Relaxed structures from a DFT study of Pt on Ge's site at the 30° Shockley partial in Ge (Fd-3m)

They can include metastable forms and reference structures, such as a clean host or a free molecule. Learned potentials proposed many of the starting structures, and made any amorphous part.

The defect in the dipole's cell (Ge575Pt), relaxed in r2SCAN:
576
Lattice="21.4749 -19.7064 0.976 20.3655 19.7064 -0.8394 0 0 16.0607" pbc="T T T"
Ge 12.514 9.426 -0.333
Ge 28.782 10.233 -0.278
Ge 17.226 6.147 -0.155
Ge 26.509 6.95 -0.172
Ge 26.48 9.401 -0.19
Ge 14.852 10.243 -0.21
Ge 14.877 12.716 -0.188
Ge 17.279 3.688 -0.083
Ge 24.201 6.135 -0.12
Ge 19.549 6.959 -0.124
Ge 19.527 9.417 -0.143
Ge 21.848 10.231 -0.138
Ge 21.853 12.69 -0.112
Ge 17.219 13.52 -0.122
Ge 24.17 13.509 -0.141
Ge 24.205 15.966 -0.077
Ge 21.969 2.86 -0.023
Ge 24.285 3.683 -0.034
Ge 17.278 15.981 -0.046
Ge 19.619 16.808 -0.024
Ge 19.747 -0.414 0.095
Ge 15.198 0.404 0.076
Ge 22.047 0.405 0.077
Ge 12.934 -0.431 0.153
Ge 12.969 -2.903 0.284
Ge 26.895 -2.856 0.279
Ge 29.328 -6.942 0.431
Ge 10.748 -6.306 0.451
Ge 31.66 -6.076 0.536
Ge 10.74 -3.899 0.454
Ge 31.662 -3.574 0.478
Ge 8.416 -7.038 0.585
Ge 6.142 -2.901 0.7
Ge 34.023 -2.786 0.875
Ge 6.202 -0.414 0.875
Ge 3.946 0.425 0.972
Ge 41.29 -0.425 1.107
Ge 39.005 0.42 1.166
Ge 4.232 2.884 1.197
Ge 34.214 -0.311 1.341
Ge 6.602 3.686 1.279
Ge 34.693 3.776 1.39
Ge 6.649 6.154 1.367
Ge 34.626 6.214 1.504
Ge 32.382 3.2 1.624
Ge 8.998 6.942 1.581
Ge 11.346 10.275 1.645
Ge 29.988 6.97 1.661
Ge 29.962 9.423 1.7
Ge 9.599 -0.657 1.792
Ge 11.434 2.809 1.754
Ge 13.754 3.671 1.837
Ge 13.712 6.138 1.751
Ge 27.689 6.138 1.823
Ge 16.041 6.962 1.834
Ge 16.028 9.427 1.811
Ge 25.318 10.22 1.824
Ge 25.315 12.67 1.846
Ge 18.46 2.862 1.948
Ge 20.717 6.136 1.894
Ge 23.032 6.95 1.885
Ge 23.006 9.405 1.865
Ge 18.359 10.239 1.86
Ge 18.374 12.701 1.889
Ge 20.701 13.517 1.904
Ge 25.558 0.408 2.038
Ge 25.486 2.866 1.981
Ge 20.774 3.679 1.958
Ge 27.824 3.691 1.973
Ge 20.751 15.976 1.976
Ge 23.075 16.804 1.955
Ge 16.285 -0.42 2.137
Ge 23.254 -0.413 2.074
Ge 30.093 -0.33 2.059
Ge 11.747 0.381 2.133
Ge 18.585 0.408 2.099
Ge 18.76 -16.813 2.176
Ge 21.086 -15.985 2.162
Ge 21.143 -13.525 2.236
Ge 21.071 -3.686 2.213
Ge 16.421 -2.876 2.225
Ge 23.384 -2.869 2.221
Ge 16.556 -12.671 2.279
Ge 23.47 -12.707 2.257
Ge 16.537 -10.226 2.317
Ge 23.485 -10.244 2.292
Ge 18.847 -9.412 2.283
Ge 25.815 -9.427 2.344
Ge 18.817 -6.959 2.275
Ge 25.805 -6.961 2.326
Ge 14.174 -6.167 2.339
Ge 21.13 -6.142 2.268
Ge 14.129 -3.713 2.288
Ge 28.097 -3.658 2.332
Ge 11.902 -9.462 2.44
Ge 28.134 -6.13 2.41
Ge 9.582 -3.015 2.429
Ge 30.418 -2.772 2.417
Ge 32.197 0.82 2.377
Ge 30.493 -10.276 2.513
Ge 11.884 -7.024 2.47
Ge 32.839 -6.942 2.575
Ge 7.258 -6.228 2.608
Ge 7.278 -3.787 2.652
Ge 35.183 -6.144 2.779
Ge 7.577 0.371 2.799
Ge 35.226 -3.668 2.861
Ge 37.601 -2.889 2.943
Ge 2.829 -0.429 2.974
Ge 0.545 0.416 3.033
Ge 37.873 -0.43 3.163
Ge 35.614 0.418 3.264
Ge 7.801 2.821 3.268
Ge 35.678 2.899 3.425
Ge 33.444 6.988 3.525
Pt 31.076 3.711 3.56
Ge 10.177 6.081 3.625
Ge 31.163 6.098 3.614
Ge 10.172 3.583 3.686
Ge 12.511 6.941 3.73
Ge 12.514 9.427 3.683
Ge 28.795 10.219 3.726
Ge 26.517 6.954 3.834
Ge 26.483 9.405 3.819
Ge 14.849 10.25 3.803
Ge 14.868 12.726 3.827
Ge 14.95 2.854 3.889
Ge 17.272 3.68 3.932
Ge 17.219 6.141 3.86
Ge 24.207 6.135 3.89
Ge 19.543 6.955 3.89
Ge 19.526 9.415 3.87
Ge 21.847 10.232 3.874
Ge 21.86 12.692 3.899
Ge 17.211 13.524 3.898
Ge 24.179 13.51 3.869
Ge 24.225 15.969 3.932
Ge 21.954 2.858 3.973
Ge 24.261 3.678 3.957
Ge 17.262 15.986 3.978
Ge 19.601 16.809 3.998
Ge 19.791 -0.416 4.097
Ge 26.607 -0.438 4.104
Ge 15.073 0.4 4.125
Ge 22.091 0.403 4.079
Ge 28.864 0.398 4.051
Ge 28.897 2.869 4.092
Ge 22.218 -16.818 4.162
Ge 17.624 -15.974 4.212
Ge 24.559 -15.989 4.189
Ge 17.592 -3.698 4.232
Ge 19.895 -2.872 4.209
Ge 12.766 -0.458 4.231
Ge 17.675 -13.518 4.276
Ge 24.622 -13.527 4.269
Ge 19.991 -12.701 4.253
Ge 26.961 -12.715 4.339
Ge 19.995 -10.243 4.289
Ge 15.368 -9.432 4.336
Ge 22.314 -9.429 4.296
Ge 15.343 -6.979 4.333
Ge 22.29 -6.971 4.285
Ge 17.65 -6.154 4.284
Ge 24.612 -6.161 4.318
Ge 24.553 -3.705 4.254
Ge 12.971 -2.906 4.305
Ge 26.867 -2.878 4.301
Ge 13.065 -10.278 4.41
Ge 26.987 -10.244 4.366
Ge 29.333 -6.944 4.445
Ge 29.326 -9.429 4.491
Ge 10.701 -6.181 4.476
Ge 31.67 -6.088 4.544
Ge 10.684 -3.717 4.486
Ge 31.683 -3.592 4.482
Ge 8.411 -7.036 4.596
Ge 6.185 -2.932 4.704
Ge 6.4 -0.463 4.821
Ge 34.064 -2.835 4.874
Ge 4.098 0.404 4.936
Ge 32.267 0.672 4.955
Ge 41.219 -0.424 5.163
Ge 38.931 0.419 5.231
Ge 4.256 2.874 5.2
Ge 34.423 -0.393 5.251
Ge 6.617 3.677 5.274
Ge 34.477 3.794 5.41
Ge 6.659 6.148 5.371
Ge 34.589 6.221 5.524
Ge 32.143 3.02 5.602
Ge 9.004 6.94 5.591
Ge 29.99 6.917 5.664
Ge 29.958 9.384 5.7
Ge 11.346 10.275 5.661
Ge 11.406 2.791 5.784
Ge 13.702 6.126 5.77
Ge 27.669 6.139 5.841
Ge 16.033 6.954 5.849
Ge 16.026 9.422 5.822
Ge 25.316 10.217 5.836
Ge 30.242 -0.382 5.949
Ge 13.738 3.653 5.856
Ge 20.717 6.136 5.905
Ge 23.03 6.951 5.892
Ge 23.003 9.405 5.877
Ge 18.358 10.233 5.873
Ge 18.378 12.695 5.898
Ge 25.309 12.666 5.864
Ge 20.706 13.515 5.914
Ge 25.353 2.85 6.004
Ge 18.463 2.863 5.959
Ge 20.775 3.68 5.969
Ge 27.621 3.691 5.972
Ge 20.759 15.975 5.982
Ge 23.085 16.805 5.96
Ge 16.322 -0.424 6.103
Ge 23.208 -0.429 6.127
Ge 18.611 0.407 6.082
Ge 25.494 0.398 6.109
Ge 18.746 -16.814 6.199
Ge 21.075 -15.983 6.183
Ge 21.059 -3.697 6.232
Ge 16.424 -2.881 6.232
Ge 23.369 -2.882 6.241
Ge 21.135 -13.525 6.256
Ge 16.533 -12.684 6.298
Ge 23.462 -12.703 6.276
Ge 16.525 -10.236 6.336
Ge 23.481 -10.242 6.309
Ge 18.836 -9.421 6.302
Ge 18.808 -6.968 6.296
Ge 25.804 -6.962 6.342
Ge 14.176 -6.177 6.346
Ge 21.12 -6.152 6.287
Ge 14.132 -3.721 6.308
Ge 28.099 -3.666 6.344
Ge 11.574 0.355 6.255
Ge 11.896 -9.485 6.425
Ge 25.813 -9.428 6.362
Ge 11.884 -7.043 6.432
Ge 28.136 -6.137 6.423
Ge 30.435 -2.811 6.416
Ge 30.495 -10.279 6.527
Ge 32.835 -6.943 6.596
Ge 7.25 -6.234 6.626
Ge 9.549 -3.004 6.576
Ge 7.255 -3.795 6.699
Ge 35.179 -6.149 6.806
Ge 35.219 -3.676 6.899
Ge 2.896 -0.426 6.928
Ge 7.393 0.41 6.922
Ge 37.581 -2.88 6.971
Ge 0.609 0.416 6.999
Ge 37.733 -0.409 7.227
Ge 9.529 -0.652 7.253
Ge 35.427 0.457 7.347
Ge 7.768 2.844 7.301
Ge 35.59 2.925 7.416
Ge 10.169 6.085 7.644
Ge 33.424 7.005 7.56
Ge 10.157 3.59 7.707
Ge 31.117 3.703 7.729
Ge 31.127 6.159 7.688
Ge 12.507 6.941 7.746
Ge 12.515 9.425 7.697
Ge 28.784 10.215 7.72
Ge 26.498 6.957 7.847
Ge 26.474 9.404 7.834
Ge 14.854 10.24 7.817
Ge 14.879 12.712 7.839
Ge 14.965 2.853 7.901
Ge 28.836 2.891 7.941
Ge 17.279 3.688 7.946
Ge 17.224 6.148 7.874
Ge 24.189 6.135 7.905
Ge 19.547 6.959 7.905
Ge 19.526 9.417 7.886
Ge 21.847 10.232 7.889
Ge 21.852 12.691 7.916
Ge 17.22 13.519 7.906
Ge 24.169 13.509 7.886
Ge 29.059 0.442 7.976
Ge 21.918 2.856 8.006
Ge 24.211 3.683 7.996
Ge 17.279 15.981 7.981
Ge 24.204 15.966 7.951
Ge 19.619 16.808 8.005
Ge 19.738 -0.42 8.128
Ge 26.753 -0.415 8.083
Ge 15.198 0.403 8.107
Ge 22.034 0.401 8.111
Ge 22.233 -16.818 8.165
Ge 17.573 -15.979 8.207
Ge 24.573 -15.991 8.191
Ge 19.884 -2.875 8.227
Ge 12.934 -0.433 8.183
Ge 17.658 -13.524 8.294
Ge 24.628 -13.53 8.276
Ge 19.979 -12.706 8.271
Ge 26.968 -12.725 8.349
Ge 19.992 -10.247 8.305
Ge 22.313 -9.428 8.313
Ge 22.296 -6.969 8.3
Ge 17.637 -6.152 8.302
Ge 24.618 -6.153 8.332
Ge 17.582 -3.697 8.251
Ge 24.562 -3.693 8.267
Ge 12.969 -2.906 8.313
Ge 26.884 -2.867 8.311
Ge 13.048 -10.255 8.435
Ge 26.988 -10.252 8.38
Ge 15.358 -9.433 8.356
Ge 15.331 -6.982 8.354
Ge 29.325 -9.434 8.506
Ge 29.327 -6.95 8.463
Ge 10.748 -6.312 8.479
Ge 10.74 -3.903 8.482
Ge 31.665 -3.596 8.509
Ge 8.417 -7.051 8.595
Ge 31.662 -6.092 8.565
Ge 6.141 -2.901 8.726
Ge 34.037 -2.832 8.909
Ge 6.203 -0.415 8.903
Ge 3.947 0.424 9
Ge 41.29 -0.425 9.132
Ge 39.004 0.418 9.189
Ge 4.238 2.883 9.222
Ge 6.606 3.685 9.307
Ge 34.257 -0.384 9.372
Ge 6.651 6.153 9.396
Ge 34.553 3.77 9.497
Ge 34.581 6.208 9.549
Ge 8.999 6.94 9.611
Ge 29.953 7.014 9.691
Ge 29.942 9.448 9.717
Ge 11.347 10.271 9.676
Ge 9.599 -0.659 9.82
Ge 11.437 2.809 9.785
Ge 32.257 2.988 9.751
Ge 13.713 6.139 9.783
Ge 27.664 6.154 9.848
Ge 16.029 9.428 9.842
Ge 13.757 3.672 9.869
Ge 27.693 3.7 9.95
Ge 20.713 6.137 9.924
Ge 16.041 6.962 9.866
Ge 23.028 6.954 9.913
Ge 23.004 9.408 9.894
Ge 18.36 10.238 9.89
Ge 25.317 10.223 9.852
Ge 18.374 12.7 9.918
Ge 25.315 12.672 9.873
Ge 20.702 13.516 9.934
Ge 18.45 2.863 9.985
Ge 25.404 2.864 9.992
Ge 20.758 3.681 10
Ge 20.752 15.975 10.005
Ge 23.076 16.802 9.984
Ge 23.247 -0.42 10.106
Ge 30.082 -0.396 10.067
Ge 18.582 0.408 10.132
Ge 25.546 0.408 10.071
Ge 18.741 -16.814 10.187
Ge 21.073 -15.986 10.179
Ge 21.066 -3.692 10.244
Ge 16.284 -0.421 10.169
Ge 11.747 0.38 10.162
Ge 21.139 -13.528 10.265
Ge 16.524 -12.688 10.319
Ge 23.466 -12.711 10.287
Ge 23.481 -10.249 10.322
Ge 18.836 -9.421 10.315
Ge 18.812 -6.966 10.306
Ge 21.124 -6.148 10.299
Ge 14.127 -3.713 10.319
Ge 16.419 -2.877 10.256
Ge 23.377 -2.874 10.252
Ge 16.524 -10.238 10.351
Ge 25.81 -9.434 10.374
Ge 25.797 -6.971 10.357
Ge 14.172 -6.167 10.371
Ge 28.125 -6.148 10.441
Ge 28.082 -3.682 10.361
Ge 30.401 -2.822 10.441
Ge 32.236 0.633 10.389
Ge 30.494 -10.279 10.544
Ge 11.895 -9.463 10.474
Ge 11.881 -7.025 10.502
Ge 9.582 -3.017 10.457
Ge 32.842 -6.949 10.608
Ge 7.259 -6.233 10.626
Ge 7.279 -3.791 10.674
Ge 35.191 -6.162 10.813
Ge 7.577 0.369 10.829
Ge 35.238 -3.695 10.897
Ge 37.608 -2.895 10.974
Ge 2.831 -0.43 11.002
Ge 0.547 0.414 11.059
Ge 37.893 -0.436 11.193
Ge 35.636 0.401 11.29
Ge 7.801 2.819 11.299
Ge 35.705 2.886 11.44
Ge 33.432 7.013 11.578
Ge 10.172 3.582 11.717
Ge 31.098 3.888 11.707
Ge 10.177 6.08 11.656
Ge 31.095 6.293 11.703
Ge 12.514 9.427 11.716
Ge 12.511 6.941 11.762
Ge 14.851 10.247 11.839
Ge 28.786 10.241 11.755
Ge 14.95 2.855 11.925
Ge 28.873 2.893 11.94
Ge 17.219 6.142 11.893
Ge 24.2 6.139 11.92
Ge 19.544 6.957 11.924
Ge 26.506 6.966 11.865
Ge 19.527 9.416 11.902
Ge 26.479 9.417 11.851
Ge 21.849 10.232 11.906
Ge 14.87 12.721 11.865
Ge 21.861 12.691 11.93
Ge 17.213 13.52 11.93
Ge 24.181 13.509 11.901
Ge 21.95 2.862 12.013
Ge 17.272 3.682 11.971
Ge 24.252 3.684 11.998
Ge 17.267 15.98 12.009
Ge 24.226 15.968 11.962
Ge 19.606 16.806 12.029
Ge 19.793 -0.413 12.128
Ge 26.641 -0.413 12.129
Ge 22.091 0.407 12.111
Ge 28.907 0.422 12.052
Ge 22.223 -16.82 12.174
Ge 17.64 -15.978 12.23
Ge 24.563 -15.99 12.209
Ge 19.896 -2.869 12.24
Ge 15.072 0.402 12.157
Ge 17.675 -13.521 12.304
Ge 24.623 -13.528 12.297
Ge 19.99 -12.701 12.283
Ge 19.996 -10.243 12.318
Ge 22.315 -9.426 12.326
Ge 22.293 -6.968 12.316
Ge 24.615 -6.154 12.348
Ge 17.651 -6.149 12.315
Ge 17.594 -3.695 12.263
Ge 24.56 -3.695 12.284
Ge 12.97 -2.903 12.336
Ge 26.874 -2.862 12.327
Ge 12.765 -0.456 12.262
Ge 26.963 -12.716 12.368
Ge 13.069 -10.263 12.448
Ge 26.987 -10.245 12.396
Ge 15.368 -9.422 12.369
Ge 15.346 -6.972 12.365
Ge 29.326 -9.431 12.522
Ge 29.334 -6.947 12.475
Ge 10.7 -6.175 12.507
Ge 10.683 -3.713 12.517
Ge 31.685 -3.597 12.513
Ge 8.406 -7.021 12.624
Ge 31.672 -6.091 12.575
Ge 6.188 -2.938 12.732
Ge 6.4 -0.467 12.85
Ge 34.076 -2.85 12.901
Ge 4.098 0.402 12.966
Ge 32.314 0.636 12.952
Ge 41.229 -0.429 13.194
Ge 4.252 2.873 13.227
Ge 34.453 -0.418 13.277
Ge 38.945 0.415 13.263
Ge 6.614 3.677 13.303
Ge 6.659 6.148 13.401
Ge 34.601 3.783 13.463
Ge 32.31 2.994 13.587
Ge 34.601 6.219 13.556
Ge 9.003 6.94 13.621
Ge 29.954 7.031 13.743
Ge 11.345 10.278 13.693
Ge 11.402 2.792 13.816
Ge 13.702 6.126 13.803
Ge 29.945 9.461 13.754
Ge 13.735 3.654 13.89
Ge 20.721 6.137 13.939
Ge 27.668 6.159 13.868
Ge 16.033 6.954 13.883
Ge 23.035 6.951 13.929
Ge 16.027 9.421 13.856
Ge 23.005 9.405 13.911
Ge 18.359 10.233 13.906
Ge 25.318 10.217 13.874
Ge 18.379 12.695 13.931
Ge 25.309 12.667 13.899
Ge 20.707 13.514 13.946
Ge 30.27 -0.358 13.977
Ge 18.472 2.865 13.998
Ge 25.428 2.871 14.013
Ge 20.788 3.682 14.012
Ge 27.723 3.707 13.953
Ge 20.761 15.974 14.015
Ge 23.088 16.804 13.991
Ge 16.324 -0.419 14.134
Ge 18.614 0.41 14.112
Ge 25.518 0.415 14.134
Ge 18.787 -16.819 14.206
Ge 21.102 -15.984 14.199
Ge 23.228 -0.416 14.153
Ge 21.143 -13.524 14.281
Ge 16.54 -12.68 14.326
Ge 23.467 -12.701 14.304
Ge 23.486 -10.239 14.338
Ge 18.842 -9.415 14.331
Ge 18.814 -6.962 14.326
Ge 21.126 -6.145 14.317
Ge 14.135 -3.713 14.339
Ge 21.067 -3.689 14.261
Ge 16.427 -2.875 14.262
Ge 23.378 -2.87 14.27
Ge 11.573 0.355 14.287
Ge 16.532 -10.231 14.365
Ge 25.816 -9.424 14.391
Ge 25.808 -6.957 14.371
Ge 14.18 -6.166 14.377
Ge 28.104 -3.657 14.37
Ge 30.437 -2.794 14.438
Ge 11.901 -9.463 14.462
Ge 11.889 -7.027 14.464
Ge 28.139 -6.129 14.451
Ge 30.494 -10.278 14.559
Ge 32.834 -6.939 14.631
Ge 9.548 -3.002 14.608
Ge 7.25 -6.234 14.663
Ge 7.255 -3.795 14.733
Ge 35.178 -6.145 14.844
Ge 35.217 -3.669 14.937
Ge 37.585 -2.884 15.001
Ge 2.897 -0.427 14.961
Ge 0.611 0.415 15.033
Ge 7.39 0.408 14.953
Ge 9.528 -0.651 15.286
Ge 37.748 -0.417 15.262
Ge 7.762 2.843 15.332
Ge 35.449 0.452 15.376
Ge 35.732 2.91 15.414
Ge 33.443 7.011 15.589
Ge 10.151 3.59 15.739
Ge 31.187 3.717 15.657
Ge 10.167 6.085 15.675
Ge 31.143 6.173 15.685
Ge 12.505 6.941 15.777
Ge 14.965 2.854 15.932
Ge 29.08 0.459 16.005
Ge 28.908 2.906 15.957
Ge 26.773 -0.404 16.108
Ge 22.234 -16.818 16.198
Ge 17.668 -15.978 16.227
Ge 24.573 -15.992 16.223
Ge 17.681 -13.52 16.315
Ge 24.629 -13.529 16.306
Ge 19.995 -12.698 16.297
Ge 20.002 -10.24 16.333
Ge 22.321 -9.421 16.342
Ge 22.303 -6.961 16.33
Ge 17.642 -6.146 16.331
Ge 17.587 -3.691 16.28
Ge 24.573 -3.684 16.296
Ge 19.89 -2.869 16.256
Ge 26.969 -12.723 16.379
Ge 26.99 -10.249 16.41
Ge 15.366 -9.424 16.383
Ge 15.337 -6.975 16.382
Ge 24.625 -6.144 16.362
Ge 13.058 -10.248 16.463
Ge 29.326 -9.429 16.536
